{"compound": "InGaZnO₄ (amorphous, low density, 5.24 g/cm³)", "system": "O atom (bonded to 2 In and 2 Zn at 1.99 to 2.25 Å), pristine structure from quench run 5", "method": "LAK on r²SCAN geometries", "remark": "such values missed their lab check; a learned potential made the glass", "¹⁷O quadrupolar coupling constant C_Q [MHz]": -1.83}